Calculated properties

Task: estimate the HSE06 result for a (10-10)-oriented La<sub>3</sub>Rh<sub>2</sub>In<sub>3</sub> surface in P-62m (13.2 Å thick film).
Answer: calculated bandgap energy 0.00 eV